Simulation summary

| Crystal | Case | Theory | Remark | Result |
|---|---|---|---|---|
| (101)-oriented alpha-cristobalite SiO$_2$ with 4.9 Q3 Si-OH surface sites per nm² | band of the Si-O stretch of OH bonded to Si (mixed with the bend of OH bonded to Si; motion of the slab's own bonds; the lower in wavenumber of 2 such; one mode per cell) at the reacting site after the step Hf-O-H* + SiMe3(NMe2) → Hf-O-SiMe3* + HNMe2 (earlier: HfCl4 binds at O-H and loses Cl as HCl, then H2O replaces the grafted group's Cl with OH, releasing HCl (three times)), 1.6 nm² per periodic cell | rev-vdW-DF2 | such values missed their lab check in r2SCAN+rVV10; another conformer than in r2SCAN+rVV10; the product may have lower forms | vibrational frequency in the harmonic approximation 877 1/cm |
| β-Si3N4(0001) with 6.0 NH2 and 6.0 NH per nm² | band of the antisymmetric C-H stretch of CH3 bonded to O (4 modes per cell) at the reacting site after the step N-H* + SiPh(OMe)3 → N-SiPh(OMe)2* + MeOH, 1.5 nm² cell | GGA-PBEsol | such values missed their lab check in r2SCAN+rVV10; the product may have lower forms | intensity-weighted band centre (harmonic) 2992 1/cm |